Calculated properties

Calculations on Y6AuTe5 in C2/m with r²SCAN+rVV10 yield an average interband contribution to Im(ε) in the 800–2500 nm range of 18.